Computed values

BN [P-6m2], neutral N vacancy (site 2 of 2), 36-atom cell, N-rich; PET-OMat-S (machine-learned potential) (remark: doubtful: it includes the strain energy of another functional's geometry); E_f: 7.21 eV
Bi3SbTe6 [Cm], sheet, 2 layers; r²SCAN+D3(BJ); average nearest-neighbor distance ⟨dNN⟩: 3.058 angstrom; thickness between the outermost atoms: 18.00 angstrom; average interlayer spacing: 10.49 angstrom
BiScSb2Te6, Pb_Sb defect (site 1 of 2) in a sheet, 1 in 4; PBE (remark: doubtful: the moment doesn't fit the electron count, so bands are partly filled on this k-mesh); total spin magnetic moment of the cell: 0.577 μ_B; largest atomic spin magnetic moment: 0.068 μ_B
ZnHgMgTe3 (100) surface [Imm2], 6.7 Å film; PBE; E_vac − E_CBM: 3.73 eV
Al2GaSrSi [P-3m1], Sn_Ga defect, 1 in 8; r²SCAN; lattice constant a: 4.190 angstrom; c-axis lattice parameter: 15.44 angstrom; average nearest-neighbor distance at the 4-coordinate dopant site: 2.734 angstrom; change in cell volume per atom: 1.060 %
LuMg4RbSb4 [P2/m]; rSCAN; calculated Eg: 0.55 eV
TaScO4 [I41md]; PBEsol; lattice constant a: 6.727 angstrom; c-axis lattice parameter: 6.271 angstrom
Mo3W2NbC6 [P3m1], B_C defect (site 2 of 6), 16.7% B; PBE; density of states within about 0.4 eV of the Fermi energy: 0.380 states/eV per atom
LiMg2Pt [Fm-3m], (110) surface, 4.5 Å film; PBEsol; calculated Eg: 0.00 eV
diamond-cubic Ge [Fd-3m], (111) surface, 16.4 Å film, hydrogen-capped; PBE+SOC (remark: doubtful: it includes the strain energy of another functional's geometry); E_surf with the bulk solid and H2 molecules as reference states: 0.307 J m-2
akimotoite (MgSiO3), (11-20) surface, 4.7 Å film; optB88-vdW; ionization potential: 7.13 eV
rutile-type ZrO2, La_Zr defect, 1 in 8; r²SCAN; calculated width of the largest electronic gap close to EF: 4.129 eV; calculated gap between the highest occupied and lowest unoccupied levels: 0.000 eV [experiment: undoped ZrO2 (phase not stated): band gap = 5.7 eV (approximate)]
Sr2RuSnO6 [I4/m]; RPBE; net magnetic moment μ: 0.20 μB per atom
PbSn2SSe2 [P-3m1], (10-10) surface, 3.6 Å film; HSE06; ionization potential: 4.79 eV
FeMgF4 [Cmmm]; PBEsol; lattice constant a: 6.665 angstrom; b: 6.809 angstrom; c-axis lattice parameter: 3.023 angstrom
NbTiO4 [Imm2]; PBEsol; density of states within about 0.2 eV of the Fermi energy: 0.599 states/eV per atom